First-principles data

We ran r2SCANh on strontium zinc sulfide (SrZn$_{15}$S$_{16}$) (#156) and found that its total magnetic moment per atom is 0.00 μ_B/atom.

We ran hybrid DFT (HSE06) on RbGaGe4Se10 (I-4) and found that its computed bandgap energy is 2.71 eV.

When the (1 1 1) surface plane of magnesium rhodium copper antimonide (Mg$_2$RhCuSb$_2$) (#122) is calculated with r2SCAN+rVV10, the surface energy γ is 1.21 J/m2.

When VOsIrZn (F-43m) is calculated with DFT (r2SCAN), the shear modulus G is 133 GPa and the Young modulus is 344 GPa.

We ran DFT (r2SCAN) on Mo$_3$Sb$_2$O$_{12}$ (#60) and found that its average volume per atom is 17.8 Å^3/atom.

We ran r2SCAN+rVV10 on the (0 0 1) surface plane of lithium indium zirconium sulfide (LiInZr$_2$S$_6$) (#141) and found that its ionisation energy is 6.26 eV.

We ran DFT (r2SCAN) on a (0 1 0)-oriented La$_8$Ta$_6$SiTeO$_{32}$ surface (#1) and found that its surface energy γ is 0.99 J/m2.

We ran r2SCAN+rVV10 on the (0 1 1) surface plane of calcium magnesium tin sulfide (CaMgSnS$_4$) (#26) (remark: may be polar) and found that its surface energy γ is 0.83 J/m2.

We ran HSEsol on InZr2N2 (P4/nmm) and found that its formation energy from the elements is -1.47 eV/atom.

When MgNiGe$_3$O$_8$ (#166) is calculated with DFT (r2SCAN), the shear modulus G is 82 GPa and the Young modulus is 202 GPa.

When YNiSn (Pnma) is calculated with DFT (r2SCAN), the formation energy from the elements is -0.71 eV/atom.

We ran r2SCAN+rVV10 on NaLiLa$_7$Co$_4$Zn$_4$B$_4$ (#107) and found that its compression modulus is 46 GPa.